Computed values

crystal, space group, method, mixing enthalpy with respect to Pmn21 AlBP₂ and Pmn21 AlBAs₂ [meV per atom]
Al₂B₂AsP₃, No. 6, RPA@r2SCAN, -20.59